When rhombohedral In$_{3}$La$_{3}$MgSr (R3m) is calculated with DFT-r2SCAN, the calculated band-gap energy is 0.0 eV.

When niobium at the silicon position (Nb$_{\mathrm{Si}}$) in orthorhombic dibarium silicate (1-in-4 replacement) is calculated with DFT-PBEsol, the total spin moment per cell is 1 μ_B.

When a 2D form of monoclinic ordered Sn$_{0.5}$Ge$_{0.5}$Se$_{2}$ (C2/c) (1-layer-thick film) is calculated with DFT-r2SCAN, the electron affinity (EA) is 5.5 eV.

When a (100) thin film of Cu$_{5}$NiPt$_{4}$ (≈13-Å-thick layer with the outermost Cu substituted by Ag, indices in the ordered crystal's lattice basis) is calculated with MS-B86bl, the calculated band-gap energy is 0.0 eV.